Calculated properties

r2SCAN gives the CaNi$_{2}$Ge$_{2}$ (101) surface in I4/mmm (outermost layer Ca, subsurface Ni and, on the other side, outermost layer Ni, subsurface Ge) an average surface energy of 1.33 J m-2 and an azimuthally averaged mean surface stress (tensile > 0) of 0.5 N/m.
r2SCAN+rVV10 gives the Ag$_{2}$Ga$_{2}$Te$_{3}$Se (11$\bar{1}$) surface in C2 (outermost layer GaTe, subsurface AgTe and, on the other side, outermost layer Se, subsurface AgGa) an average surface energy of 0.41 J m-2 and an azimuthally averaged mean surface stress (tensile > 0) of 0.7 N/m.
r2SCAN predicts that the Cr$_{3}$PtN (101) surface in P$\bar{4}$m2 (outermost layer half a plane of Cr, subsurface CrPtN) has an average surface energy of 2.33 J m-2 and an azimuthally averaged mean surface stress (tensile > 0) of 1.4 N/m.
r2SCAN+rVV10 predicts that the Y$_{6}$Ge$_{2}$Te$_{3}$S (001) surface in C2/m (outermost layer S, subsurface Y and, on the other side, outermost layer Y, subsurface Te, Y and Ge) has an average surface energy of 1.12 J m-2 and an azimuthally averaged mean surface stress (tensile > 0) of 0.2 N/m.
r2SCAN predicts that the (10-11) surface of SrAlSiH in P3m1 (ending in H over Al and, on the other side, ending in Si over Sr) has an average surface energy of 1.23 J m-2 and an azimuthally averaged mean surface stress (tensile > 0) of 0.4 N/m.
r2SCAN+rVV10 predicts that the Hg$_{3}$SeS$_{2}$ (001) surface in Cmc2$_{1}$ (outermost layer half a plane of Hg, subsurface SeS$_{2}$ and, on the other side, outermost layer half a plane of Hg, subsurface Hg) has an average surface energy of 0.48 J m-2 and an azimuthally averaged mean surface stress (tensile > 0) of 0.1 N/m.
r2SCAN predicts that the Sc$_{6}$Zn$_{5}$Sn (010) surface in Cmmm (outermost layer Zn, subsurface Sc$_{2}$Zn and, on the other side, outermost layer Sc$_{2}$ZnSn, subsurface Zn) has an average surface energy of 1.26 J m-2 and an azimuthally averaged mean surface stress (tensile > 0) of 1.1 N/m.
r2SCAN+rVV10 predicts that the Tl$_{3}$NbSe$_{4}$ (111) surface in I$\bar{4}$3m (outermost layer 3 Se, subsurface Tl$_{3}$Nb and 3 Se and, on the other side, outermost layer Se, subsurface Se) has an average surface energy of 0.38 J m-2, a filled surface-state level above E$_{v}$ of 0.38 eV and an azimuthally averaged mean surface stress (tensile > 0) of 0.4 N/m.
r2SCAN gives the Mg$_{3}$GeN (100) surface in Pm$\bar{3}$m (outermost layer MgGe, subsurface Mg$_{2}$N and, on the other side, outermost layer Mg$_{2}$N, subsurface MgGe) an average surface energy of 0.92 J m-2 and an azimuthally averaged mean surface stress (tensile > 0) of 1.9 N/m.
r2SCAN predicts that the ErPtSb (100) surface in F$\bar{4}$3m (outermost layer Pt, subsurface ErSb and, on the other side, outermost layer ErSb, subsurface Pt) has an average surface energy of 1.35 J m-2 and an azimuthally averaged mean surface stress (tensile > 0) of 0.1 N/m.
r2SCAN gives the Dy$_{2}$CoGa$_{8}$ (100) surface in P4/mmm (outermost layer Dy$_{2}$CoGa$_{3}$, subsurface 5 Ga and, on the other side, outermost layer 5 Ga, subsurface Dy$_{2}$CoGa$_{3}$) an average surface energy of 1.11 J m-2 and an azimuthally averaged mean surface stress (tensile > 0) of 2.0 N/m.
r2SCAN gives the Gd$_{3}$ScO (110) surface in Pm$\bar{3}$m (outermost layer GdScO, subsurface 2 Gd and, on the other side, outermost layer 2 Gd, subsurface GdScO) an average surface energy of 1.24 J m-2 and an azimuthally averaged mean surface stress (tensile > 0) of 0.5 N/m.